According to r2SCAN+rVV10, cubic Ca(100) deposited on cubic IrP₃(100) has a shortest film–substrate distance of 2.73 Å and an interface dipole (ID) of -2.50 eV.
At the r2SCAN+rVV10 level, face-centered cubic Pd(110) deposited on orthorhombic Si₂N₂O(110), lattice match 3 shows a shortest film–substrate distance of 2.02 Å and an interface dipole (ID) of -0.927 eV.
According to r2SCAN+rVV10, Fm-3m Ca(111) on Fm-3m PoO2(111) has a shortest film–substrate distance of 2.23 Å and an interface dipole (ID) of -1.17 eV.
At the r2SCAN+rVV10 level, tetragonal TaO₂(100) deposited on orthorhombic MgGeN₂(010) shows a shortest film–substrate distance of 1.92 Å and an interface dipole (ID) of 0.525 eV.
According to r2SCAN+rVV10, B1 ThSe(100) deposited on cubic PbSe(100) has a shortest film–substrate distance of 3.03 Å and an interface dipole (ID) of -0.687 eV.
At the r2SCAN+rVV10 level, face-centered cubic Pt(100) deposited on orthorhombic Sr₂Sn(001) shows a shortest film–substrate distance of 2.64 Å and an interface dipole (ID) of 3.11 eV.
At the r2SCAN+rVV10 level, hexagonal Mg(0001) deposited on rhombohedral RbTmO₂(0001), lattice match 3 shows a shortest film–substrate distance of 4.09 Å and an interface dipole (ID) of 2.41 eV.
According to r2SCAN+rVV10, rhombohedral Bi(011̄2) deposited on cubic Sc₂O₃(110) has a shortest film–substrate distance of 2.78 Å and an interface dipole (ID) of 0.492 eV.
At the r2SCAN+rVV10 level, cubic HoTe(100) deposited on defect chalcopyrite ZnIn₂Te₄(100) shows a shortest film–substrate distance of 3.05 Å and an interface dipole (ID) of -1.41 eV.
At the r2SCAN+rVV10 level, orthorhombic RuB₂(100) deposited on t-ZrO₂(100) shows a shortest film–substrate distance of 1.43 Å and an interface dipole (ID) of 2.42 eV.
According to r2SCAN+rVV10, hexagonal Re(101̄0) deposited on monoclinic ZnSiO₃(100) has a shortest film–substrate distance of 2.23 Å and an interface dipole (ID) of 0.956 eV.
At the r2SCAN+rVV10 level, P63/mmc Ti2AlC(0001) on Pa-3 MgSe2(100) shows a shortest film–substrate distance of 2.42 Å and an interface dipole (ID) of 0.746 eV.
According to r2SCAN+rVV10, body-centered cubic W(100) deposited on polar orthorhombic ZrO₂(100) has a shortest film–substrate distance of 1.97 Å and an interface dipole (ID) of -0.338 eV.
At the r2SCAN+rVV10 level, hexagonal Mg(0001) deposited on cubic LaN(100) shows a shortest film–substrate distance of 2.12 Å and an interface dipole (ID) of 1.51 eV.
At the r2SCAN+rVV10 level, bct In(110) deposited on orthorhombic NdBO₃(101), lattice match 2 shows a shortest film–substrate distance of 2.27 Å and an interface dipole (ID) of 1.14 eV.
At the r2SCAN+rVV10 level, tetragonal TaO₂(100) deposited on orthorhombic SrN₆(011) shows a shortest film–substrate distance of 2.14 Å and an interface dipole (ID) of 0.782 eV.